Calculated properties

With PBEsol on HSE06 geometries, we obtain for Sc_i in diamond cubic silicon (charge +1, spin 1, about C3v symmetry, nucleus: Si with 4 Si at 2.32 to 2.49 Å and 1 Sc at 2.51 Å, 2.51 Å from the atom with the most spin, mean of 3 alike) (remark: the ground state is unsure) an integrated spin magnetization in the atom's Voronoi volume of 0.042 electrons.
With transition-state theory on HSE06-D3(BJ)//r2SCAN+rVV10 with a CCSD(T) cluster correction, we obtain for the etch step (*O)3SiF + HBr(g) → (*O)2SiBrF + *OH (HBr breaking the Si-O back bond) on amorphous SiO2 with 4.1 OH per nm² (at the Si that starts bonded to F at 1.56, O at 1.61, O at 1.62 and O at 1.63 Å, whose 1.63 Å bond breaks, 1.45 nm² cell) (remark: r2SCAN+rVV10 missed its lab check on barriers; one patch of a glass that a learned potential made; one site of one small amorphous model; the surface is metastable, as it has a lower form) a log₁₀[r(1 Torr, 25 °C)/s⁻¹] for reaction from the gas phase (r per free site) of -15.3, a log₁₀[r(1 Torr, 250 °C)/s⁻¹] for reaction from the gas phase (r per free site) of -7.7, a log₁₀[r(1 Torr, 600 °C)/s⁻¹] for reaction from the gas phase (r per free site) of -3.6, a log10 of the rate constant in s⁻¹ for reaction from the adsorbed state at 25 °C of -14.7, a log10 of the rate constant in s⁻¹ for reaction from the adsorbed state at 250 °C of -3.4 and a log10 of the rate constant in s⁻¹ for reaction from the adsorbed state at 600 °C of 2.5.
With a mean-field microkinetic model on optB88-vdW//rev-vdW-DF2 (worse than guessing on published processes), we obtain for thermal ALD of Mo on Mo(110) using MoO2I2 and O2 (doses: 10 Pa for 2 s then 100 Pa for 10 s, with 5 s purges) (remark: this model missed its lab check; saturation is unsure, as dense layers rebuild the surface; no growth of Mo, with solid MoO2 favoured; that may be false, as this functional puts deposition too far uphill) a net number of Mo atoms deposited per unit area per cycle at 100 °C of 0.00 atoms/nm², a net number of Mo atoms deposited per unit area per cycle at 200 °C of 0.00 atoms/nm², a net number of Mo atoms deposited per unit area per cycle at 300 °C of 0.00 atoms/nm² and a net number of Mo atoms deposited per unit area per cycle at 400 °C of 0.00 atoms/nm².
With DFT-r2SCAN, we obtain for the N_i–N_i pair in monoclinic hafnia (P2_1/c, monoclinic) (charge -2, at a 3-fold site of O, C1 symmetry, local vibrational mode: the only one, mainly a stretch of N-N) (remark: its lab check passed, but had no case like this) a harmonic wavenumber shift Δν for double ¹⁵N-for-¹⁴N substitution of the defect's two nitrogen atoms of -53.4 cm-1.